Computed values

1L-BiOCl/1L-MoSeTe by HSE06 with r²SCAN's spin-orbit shift → computed band gap of the bottom layer 1.59 eV, computed band gap of the top layer 3.51 eV
WSeS on BiOBr by HSE06 with r²SCAN's spin-orbit shift → computed band gap of the bottom layer 3.08 eV, computed band gap of the top layer 1.90 eV
1L-Ca(OH)<sub>2</sub>/1L-PtSSe by HSE06 with r²SCAN's spin-orbit shift → computed band gap of the bottom layer 2.11 eV, computed band gap of the top layer 5.13 eV
1L-InSe/1L-ZrNI by HSE06 with r²SCAN's spin-orbit shift → computed band gap of the bottom layer 1.17 eV, computed band gap of the top layer 2.39 eV
MgAl2S4 on HfSeS by HSE06 with r²SCAN's spin-orbit shift → computed band gap of the bottom layer 1.41 eV, computed band gap of the top layer 3.02 eV
1L-WSeTe/1L-MoSSe by HSE06 with r²SCAN's spin-orbit shift → computed band gap of the bottom layer 1.94 eV, computed band gap of the top layer 1.49 eV
LaOI on BiBrTe by HSE06 with r²SCAN's spin-orbit shift → computed band gap of the bottom layer 1.41 eV, computed band gap of the top layer 4.50 eV
1L-ZrS<sub>2</sub>/1L-Mo<sub>x</sub>W<sub>1−x</sub>S<sub>2</sub> (x = 0.25) by HSE06 with r²SCAN's spin-orbit shift → computed band gap of the bottom layer 2.05 eV, computed band gap of the top layer 1.98 eV